First-principles data

MgSc₂Ga in P4/mmm, No. 123 | GGA-PBEsol | resistivity–mean free path product in the basal plane: 16.48 10⁻¹⁶ Ω m² | out-of-plane (c-axis) ρλ product: 10.88 10⁻¹⁶ Ω m² | Poisson's ratio from the Hill-averaged bulk and shear moduli: 0.283 | polycrystalline P-wave velocity: 5.419 km/s | polycrystalline shear wave velocity: 2.981 km/s | Debye characteristic temperature from elastic data: 365.4 K
CaNiGeSi₂ in I4mm, No. 107 | GGA-PBEsol | resistivity–mean free path product in the basal plane: 14.93 10⁻¹⁶ Ω m² | out-of-plane (c-axis) ρλ product: 21.55 10⁻¹⁶ Ω m² | Poisson's ratio from the Hill-averaged bulk and shear moduli: 0.282 | polycrystalline P-wave velocity: 6.019 km/s | polycrystalline shear wave velocity: 3.314 km/s | Debye characteristic temperature from elastic data: 433.2 K